Calculated properties

Compound & Space group & Case & Theory & Result \\
\hline
FeNiB2 & Amm2 & (010) surface, 7.1 Å film & GGA-PBEsol & surface energy σ 3.33 J/m² \\
Si8C7Ge & Pm & neutral Si vacancy (site 4 of 8), 32-atom cell & GFN1-xTB (tight binding) & near-Fermi-level density of states (DOS, window half-width ≈ 0.4 eV) 0.230 states/eV per atom \\
HfZr2N3 & P-3m1 & (10-10) surface, 5.6 Å film & GGA-PBEsol & electron work function 3.81 eV \\
(11-20) Al2 As2 Ga1 P1 surface & P3m1 & film 7.9 angstroms in thickness & PBEsol+D3(BJ) & theoretical smallest direct gap 1.400 eV \\
Al4 Ni3 Pt1 & Cmmm & - & GGA-PBEsol & lowest optical-branch frequency at the BZ center (negative for an imaginary mode) 96.74 cm⁻¹ \\
ordered ThAs$_{0.75}$P$_{0.25}$ & Im-3m & - & PET-MAD-S 1.6 (machine-learned potential) & K$_{0}$ 85 GPa \\
MoCu2Rh & P-6m2 & Mn substituting for Mo, 25% Mn & LDA & a-axis length 2.592 angstrom; length of lattice vector c 8.593 angstrom; doped-site bond distance d$_{avg}$, averaged over the 12 nearest neighbours 2.601 angstrom; volumetric strain based on volume per atom -2.683 % \\
(100) Ag1 Li2 Sb1 surface & Cmcm & film 8.1 angstroms in thickness & PBE+D3(BJ) & conduction band minimum below the vacuum level 2.93 eV \\